* Zr5NbB3C2 (C2/m): r2SCAN+SOC (remark: doubtful: it includes the strain energy of another functional's geometry) energy of mixing from Zr5NbC5 and Zr5NbB5 in the C2/m structure -35.58 meV/atom